Q: What does r2SCAN on r2SCAN+rVV10 geometries give for the reaction P-O + H2O → P-OH + H-O of one molecule with one P-O bond in BPSG with an atomic ratio B:P:Si = 3:2:14 (modeled as Si28B6P4O75) (at one 1.58 Å bond picked for a low product, with the attacked P bonded to 4 O, and the leaving O to 1 P and 1 Si at an angle of 122° to the bond) (remark: not checked against measurements; the glass is a bond-switching model)?
A: The relative energy ΔE of the reactant complex (free gas + empty glass = 0) is -0.42 eV.